Calculated properties

Within HSE06+D3(BJ), XeC2O4F2 (space group C2/m) is found to have an electron effective mass of 2.26 m_0.
Within r2SCAN, AuPAs (space group P213) is found to have a bulk modulus K of 110 GPa.
TiCoGe (space group P-62m) was studied in r2SCAN, where its DOS near EF (about ±0.2 eV) equals 0.593 states/eV per atom, its DOS spin polarization near EF equals 10.86 % and its highest spin moment of any atom equals 0.654 μ_B.
A 2D sheet of americium(III) oxychloride (AmOCl) was studied in PBEsol+U, where its highest spin moment of any atom equals 6.117 μ_B.